Calculated properties

* cubic ordered AlSb0.125As0.875 (F-43m), Cr-on-Al substitution, an ordered alloy, on the 16e site with 3 As + 1 Sb neighbours at a mean 2.49 Å: HSE06 distance from the Cr atom to its nearest neighbour, As (charge +1) 2.45 Å, displacement of the Cr atom from the lattice site (charge +1) 0.12 Å, distance from the Cr atom to its nearest neighbour, As (charge 0) 2.47 Å, displacement of the Cr atom from the lattice site (charge 0) 0.19 Å, distance from the Cr atom to its nearest neighbour, As (charge -1) 2.49 Å, displacement of the Cr atom from the lattice site (charge -1) 0.19 Å